According to r²SCAN+rVV10, the reaction N2H4 → NHNH2* + H* (dissociative adsorption) on bare Ge(100)-p(2×2), buckled-dimer reconstruction (cell cross-section 1.28 nm² parallel to the surface) has a d(H–Ge) at the TS (bond formed) of 1.70 Å, a d(N–Ge) at the TS (bond formed) of 1.95 Å, a R(H-N) in the transition-state geometry, bond broken of 1.65 Å and a lower bound on the imaginary frequency of the transition state of 915 cm^-1.